Calculated properties

Q: What does r²SCAN+rVV10//rev-vdW-DF2 give for solid Cr(C7H5N)2 (C7H5N has SMILES N#Cc1ccccc1) (molecular crystal, space group P21/c, 4 formula units per primitive cell) (remark: the same calculation in rev-vdW-DF2 missed its lab check on differences between like compounds; melting and decomposition are ignored)?
A: The log10(p_vap/Pa) at 25 °C is -6.8, the log10(p_vap/Pa) at 125 °C is -1.0, the log10(p_vap/Pa) at 175 °C is 0.9, the log10(p_vap/Pa) at 225 °C is 2.4 and the subl. temp. (VP = 1 mmHg) is 488 K.

Task: estimate the r²SCAN on HSE06 geometries result for a Ru-on-Si substitution (RuSi) in 4H-SiC (4H polytype, charge +1, spin 1/2, on the hexagonal site of Si, about C1 symmetry, nucleus: Si with 4 C at 1.88 to 1.90 Å, 3.12 Å from the atom with the most spin) (remark: sensitive to the k-mesh; the isotropic part lacks core polarization).
Answer: ²⁹Si isotropic hyperfine coupling constant -11.5 MHz and anisotropic HF interaction constant b for ²⁹Si (defined by A∥ = a + 2b) -3.88 MHz

Q: What does rev-vdW-DF2 give for an ordered monolayer of the sulfonic acid C8H18O3S (R-SO3H → RSO3* + ½ H2, R = octyl) on bare (111)-oriented iridium surface (1-molecule cell, 5.24 molecules/nm²) (remark: this kind of calculation missed its lab check; such tilts were far too large)?
A: The chain tilt angle from the surface normal is 30 degrees.

Task: estimate the HSE06 ΔSCF on r²SCAN+rVV10 geometries result for an N atom (in C8H25HfN4; bonded to H, 2 C and Hf; donating an H bond to N) of reacted Hf(NMe2)4 (turned into C8H25HfN4 (with H from the slab, on F)) on GaN(10-10), with one F on each top Ga and one H on each top N (adsorption density 1.01 nm⁻²) (remark: not checked against measurements; other products may be lower).
Answer: N 1s XPS peak shift in binding energy, with N bonded to 2 C and one Hf in vapor-phase Hf(NMe2)4 set to zero 2.52 eV

Q: What does r²SCAN+rVV10 with HSE06 band edges give for Nb on Ge's site in Ge4SeS3 (P-1) (an ordered alloy, on the 2i site with 3 S neighbours at a mean 2.44 Å) (remark: less sure for a partly filled d or f shell; a charge may not be stable)?
A: The (2+/+) charge transition level above the VBM is 0.10 eV, the (2+/+) charge transition level below the CBM is 1.51 eV, the (-/2-) charge transition level above the VBM is 1.44 eV and the (-/2-) charge transition level below the CBM is 0.17 eV.

Q: What does LAK on r²SCAN geometries give for an O atom (bonded to 2 In and 1 Ga; 3.19 Å from the defect) at an O vacancy (charge +2; the missing O was bonded to 1 In and 2 Ga; nearest metals Ga at 2.1 Å, Ga at 2.2 Å, In at 2.3 Å, Ga at 3.2 Å and In at 3.5 Å) in amorphous In-Ga oxide (In:Ga = 2:1) (remark: such values missed their lab check; a learned potential made the glass)?
A: The ¹⁷O NMR quadrupolar coupling parameter C_Q is 4.17 MHz.

Q: What does rev-vdW-DF2 give for CHCHCHC adsorbed on Al/Ru-terminated RuAl(110)?
A: The closest C(ads)–Ru(surf) contact is 1.95 Å, the closest C(ads)–Al(surf) contact is 2.17 Å, the max. C-C bond length (adsorbate) is 1.45 Å and the r_max(C–H), adsorbate-internal bonds is 1.10 Å.

Task: estimate the HSE06 + transition-state theory with r²SCAN prefactors result for H interstitial in amorphous In-Ga-O (In:Ga = 1:2) (N = 180 atoms, sample 8) (remark: a learned potential made the glass; the activation energy is too high, to judge by measurements).
Answer: log D0 (base 10, D0 in cm²/s) from the Arrhenius relation D = D0 exp(-Ea/kT), q = +1, 100 to 400 °C -0.9

Q: What does ωB97M-V/SMD//B3LYP-D4 give for acidic Si–O hydrolysis (cluster: SiH(GeH3)2-OH, model for: SiGe, etchant: aq. H3O⁺) (associative pathway, 3 additional explicit waters, etchant concentration 1 mol/L) (remark: this method missed its lab check; the change with temperature is unreliable; probably too high, as the hydronium must stay beside the bond)?
A: The Gibbs free energy barrier at 80 °C (largest rise from the reactants or any preceding minimum) is 64.8 kJ mol⁻¹, the log10(k_Eyring/s⁻¹) per bond at 80 °C with 1 mol/L etchant is 3.3, the Gibbs free energy barrier at 160 °C (largest rise from the reactants or any preceding minimum) is 80.0 kJ mol⁻¹ and the log10(k_Eyring/s⁻¹) per bond at 160 °C with 1 mol/L etchant is 3.3.

Task: estimate the r²SCAN+rVV10//rev-vdW-DF2 result for the reaction HCOOH* → CHOH* + O* on Ru(0001) precovered with 2.9 PF3 per nm² (1.02 nm² cell) (remark: the same calculation in rev-vdW-DF2 missed its lab check on clean surfaces' barriers).
Answer: activation energy (Ea) relative to the adsorbed reactant state 0.77 eV and ΔETS relative to the clean surface (gas-phase reference for both) 0.10 eV

Task: estimate the harmonic transition-state theory on optB88-vdW//rev-vdW-DF2 result for the elementary step ZrBr4(ads) + H(ads) → ZrBr3(ads) + HBr(ads) on D023-ZrAl3(110) (Al termination) (remark: the same calculation in rev-vdW-DF2 missed its lab check on barriers; the path's real top is probably higher; only an estimate, as no saddle converged).
Answer: log10 k_fwd (s⁻¹ per site, unit coverages) at 200 °C -10.0, log10 k_fwd (s⁻¹ per site, unit coverages) at 300 °C -5.6, log10 k_fwd (s⁻¹ per site, unit coverages) at 400 °C -2.5 and log₁₀(k_−1/s⁻¹), reverse step, per site with θ = 1 for each reacting adsorbate, T = 300 °C 12.6

Q: What does DFT (r2SCAN) give for an O atom (neighbours Ga at 1.83 Å (which has 4 O), In at 2.06 Å (5 O), In at 2.11 Å (5 O); 2.66 Å from the defect) at an O vacancy (charge +2; the missing O was bonded to 2 In and 1 Ga; nearest metals In at 2.3 Å, Ga at 2.6 Å, In at 2.8 Å, Zn at 3.0 Å and In at 3.8 Å) in In-Ga-Zn oxide (amorphous, 4:1:1 metal atomic ratio) (remark: not checked against measurements; a learned potential made the glass; without the cell's charged background, about 0.2 eV higher per unit of positive charge; with the core hole its sign may differ)?
A: The initial-state contribution to the O 1s binding energy shift from the average over O atoms in the defect-free film is 0.08 eV and the initial-state O 1s core-level binding energy shift relative to the same atom in the defect-free structure is 0.63 eV.

Task: estimate the optB88-vdW//rev-vdW-DF2 result for CHNH adsorbed on Al/Cu-terminated η2-CuAl(001) (axes b < c < a) (remark: the same calculation in rev-vdW-DF2 missed its lab check).
Answer: formation energy E_f with respect to gaseous CH4, NH3 and H2 0.75 eV

Q: What does DFT (r2SCAN) give for anatase TiO2 (I41/amd) with H on 3.12% of the O sites (1.8×10²¹ cm⁻³) (periodic array of neutral dopants, at the undoped r2SCAN lattice, no spin-orbit coupling) (remark: not checked against measurements)?
A: The electron–dopant scattering potential (rms matrix element × cell volume) for states 0.66 Å⁻¹ apart and 0.12 eV from the band edge is 10 eV Å³.

Q: What does DLPNO-CCSD(T)/CBS//B3LYP-D4 plus ωB97M-V/SMD solvation give for the aqueous cleavage of the Si-H bond of Si(CH3)3-H (a cluster model of hydrogen-rich SiC or SiCO) by OH⁻ (3 further explicit waters, etchant at 1 mol/L, associative path) (remark: this method missed its lab check; the change with temperature is unreliable)?
A: The log10(k_Eyring/s⁻¹) per bond at 80 °C with 1 mol/L etchant is -1.1.

Q: What does harmonic transition-state theory on optB88-vdW//rev-vdW-DF2 give for the reaction Ni(tmeda)Cl* + AlH(CH3)2Cl* → Ni(tmeda)(CH3)Cl* + AlH(CH3)Cl* on Al-terminated Ni2Al3(10-11) (tmeda: tetramethylethylenediamine) (remark: the same calculation in rev-vdW-DF2 missed its lab check on barriers; the barrier may be far too high, as the path may not begin at the reactant's lowest pose)?
A: The log10 k_fwd (s⁻¹ per site, unit coverages) at 200 °C is -6.8, the log10 k_fwd (s⁻¹ per site, unit coverages) at 300 °C is -3.3 and the log10 k_fwd (s⁻¹ per site, unit coverages) at 400 °C is -0.9.

Task: estimate the DFT (r2SCAN) result for an O atom (bonded to 2 In and 1 Ga; 3.96 Å from the defect) at interstitial H (charge -1; as a hydroxyl; nearest metals Zn at 2.5 Å, Zn at 2.6 Å, Ga at 2.7 Å, In at 2.9 Å and Zn at 3.0 Å) in In-Ga-Zn oxide (amorphous, 1:1:2 metal atomic ratio) (remark: not checked against measurements; a learned potential made the glass; metals trap two of the electrons, and in HSE06 such forms are almost never as stable as charge +1; includes a lasting rearrangement of the glass; without the cell's charged background, about 0.2 eV higher per unit of positive charge; with the core hole its sign may differ).
Answer: initial-state contribution to the O 1s binding energy shift from the average over O atoms in the defect-free film -0.11 eV and initial-state O 1s core-level binding energy shift relative to the same atom in the defect-free structure 0.05 eV

Task: estimate the HSE06-D3(BJ)//r²SCAN+rVV10 result for the reaction NH3(g) → NH2* + H* (dissociative adsorption) at two neighbouring top atoms (bare C and bare C) on diamond (111) face with all other surface sites capped by H atoms (surface supercell of 0.88 nm²) (remark: r2SCAN+rVV10 missed its lab check on barriers; a spin crossing wasn't calculated; a structure isn't fully relaxed; its electronic state is in doubt).
Answer: TS energy vs. separated reactants 0.40 eV

Q: What does optB88-vdW//rev-vdW-DF2 give for WBr5* → WBr4* + Br* on Cl-precovered, Si-terminated tetragonal WSi2(112) (6.4 Cl/nm²) (A = 1.24 nm²) (remark: the same calculation in rev-vdW-DF2 missed its lab check on clean surfaces' barriers; the layer has a lower arrangement that the search missed; the surface itself rearranges; the layer rearranges into a higher form than its reference, and a lower one may exist; may include a further rebuilding of the surface; any barrier to entering the layer is left out)?
A: The ETS − E(gas-phase reactant) is -0.70 eV.

Task: estimate the r²SCAN with a full core hole result for an O atom (of a hydroxyl; neighbours Ga at 1.85 Å (which has 4 O), In at 2.22 Å (6 O); H at 0.969 Å; 0.97 Å from the defect) at interstitial H (charge +1; as a hydroxyl; nearest metals Ga at 2.5 Å, In at 2.7 Å, Ga at 2.8 Å, In at 3.1 Å and Ga at 3.2 Å) in In-Ga-Zn oxide (amorphous, 1:4:1 metal atomic ratio) (remark: such values missed their lab check; a learned potential made the glass).
Answer: shift in the O K-edge absorption threshold with respect to the same atom without the defect 2.17 eV and O K-edge XANES centroid shift (same atom, with defect minus without) 0.90 eV

Task: estimate the DFT (r2SCAN) result for an excess argon atom in a-TiSi (in one cell, at the most stable site, with nearby atoms Ti 2.58, Ti 2.60, Si 2.81, Si 2.83, Ti 3.15, Ti 3.25 Å away) (remark: a most stable site has a host atom moved to another place, and a lower one may have been missed; a learned potential made the glass).
Answer: Bader charge on Ar -0.20 e, approximate volume change per added Ar atom 38.8 Å³ and largest displacement of any host atom (here Si) 1.96 Å

Task: estimate the PBEsol on HSE06 geometries result for a S-on-N substitution (SN) in wurtzite AlN (P63mc, #186) (charge 0, spin 1/2, about Cs symmetry, nucleus: N with 4 Al at 1.86 to 1.90 Å, 1.88 Å from the atom with the most spin, mean of 2 alike).
Answer: isotropic hyperfine parameter A_iso of ¹⁴N 36.0 MHz, ¹⁴N anisotropic hyperfine constant b (A∥ = a + 2b) 1.72 MHz, ¹⁴N nuclear quadrupole coupling constant -0.52 MHz and atomic spin population (Voronoi partitioning) 0.050 electrons

Q: What does DFT (r2SCAN) give for an O atom (neighbours Zn at 1.97 Å (which has 4 O), Zn at 2.01 Å (4 O), Zn at 2.01 Å (4 O), Zn at 2.10 Å (4 O); 2.02 Å from the defect) at an O vacancy (charge +2; the missing O was bonded to 4 Zn; nearest metals Zn at 1.9 Å, Zn at 2.0 Å, Zn at 2.1 Å, Zn at 2.9 Å and Zn at 3.3 Å) in amorphous In-Zn oxide (In:Zn = 1:5) (remark: not checked against measurements; a learned potential made the glass; without the cell's charged background, about 0.2 eV higher per unit of positive charge; with the core hole its sign may differ)?
A: The initial-state contribution to the O 1s binding energy shift from the average over O atoms in the defect-free film is 0.58 eV and the initial-state O 1s core-level binding energy shift relative to the same atom in the defect-free structure is 0.45 eV.

Task: estimate the HSE06 ΔSCF on r²SCAN geometries result for an O atom (neighbours Ga at 1.82 Å (which has 4 O), Zn at 1.92 Å (4 O), Zn at 1.94 Å (4 O)) in amorphous Ga-Zn oxide (Ga:Zn = 1:2) (defect-free, quenched sample 3) (remark: not checked against measurements; a learned potential made the glass).
Answer: O 1s chemical shift in binding energy, referenced to the average of all O sites in the defect-free film -0.71 eV

Q: What does r²SCAN with semicore states give for a Ga atom (bonded to 5 O at 1.84 to 2.15 Å) in In-Ga-Zn oxide (amorphous, 2:3:1 metal atomic ratio) (melt-quench model no. 5, without defects) (remark: such values missed their lab check; a learned potential made the glass)?
A: The C_Q(⁷¹Ga) is -23.9 MHz.

Q: What does r²SCAN+rVV10 give for orthorhombic (oIII, Pca2_1) Hf0.5Zr0.5O2 with 3.12% of its oxygen sites left vacant without charge compensation ((001) film, -2% biaxial strain, one Hf16Zr16O62 SQS) (remark: not checked against measurements)?
A: The mean static relative permittivity at constant strain is 21.5, the static dielectric constant perpendicular to the film plane at constant strain is 23.0, the direction-averaged optical permittivity is 5.30, the εa at fixed strain (static, long axis) is 19.1, the static dielectric constant along b at fixed strain is 22.6 and the polar-axis (c) static dielectric constant, strain-clamped is 23.0.

Q: What does r²SCAN+rVV10 give for the band of the torsion of CH3 bonded to C (mixed with the Hf-N stretch of N bonded to two C and Hf; one mode per cell) at the reacting site after the step (O)2Hf(NEtMe)2* + H2O → (O)2Hf(NEtMe)(OH)* + HNEtMe (earlier: Hf(NEtMe)4 binds at O-H and loses NEtMe as HNEtMe, then the grafted group loses NEtMe as HNEtMe to another O-H) on amorphous SiO2 with 4.1 OH per nm² (1.5 nm² cell) (remark: not checked against measurements; one small patch, and a learned potential made the glass; the product may have lower forms)?
A: The IR intensity per cell from the dynamic dipole normal to the surface is 0.7 km/mol.

Q: What does rev-vdW-DF2 with HSE06 band edges give for the N interstitial (N_{i}) in Zn4SeS3 (P-43m, #215) (ordered alloy, elemental reference states for all atomic chemical potentials) (remark: a lower state may be missing; not checked against measurements)?
A: The midgap formation energy is 3.33 eV and the q minimizing the formation energy E_f(q) at EF = Eg/2 above the VBM is 0.00 e.

Q: What does ωB97M-V//r²SCAN+rVV10 give for ClF3 adsorbed on single-layer WSe2 without a substrate (adsorbed without dissociation, 0.66/nm²) (remark: not checked against measurements)?
A: The energy of adsorption, negative when adsorption is favorable is -0.17 eV.

Task: estimate the TASK on r²SCAN geometries result for GaP (F-43m) with Sn on 3.12% of the Ga sites (7.7×10²⁰ cm⁻³) (periodic array of neutral dopants, at the undoped r2SCAN lattice, no spin-orbit coupling) (remark: the same calculation in HSE06 missed its lab check).
Answer: electron effective mass from the plasma frequency (undoped host, rigid bands, same n) 0.402 m₀ and bare plasma energy for the same number of electrons in the rigid bands of the undoped host 1.63 eV

Q: What does PBEsol ΔSCF on r²SCAN+rVV10 geometries give for an F atom (in F2N; bonded to N; one of 2 alike) of reacted NF3 (split into F2N (on Ge) and F (on Ge)) on H/Ge(100)-(2×1) (1 ML, one H per dimer atom) (adsorption density 0.78 nm⁻²) (remark: other products may be lower; less sure, as electrons probably drifted into a level that the hole pulls down)?
A: The EB(F 1s) (adsorbate-free surface E_vac = 0, calibrated to one experimental line) is 690.42 eV.

Q: What does DD-r²SCAN give for the Ti–F complex (TiHf–FO) in monoclinic HfO2 (P21/c, #14) (O site type: 3 × Hf at mean 2.08 Å, spin polarization 1 μB at q = 0 and 2 μB at q = -1) (remark: such barriers missed their lab check, and real ones can be far lower)?
A: The Marcus activation energy for electron capture by the defect in charge state 0 is 0.02 eV.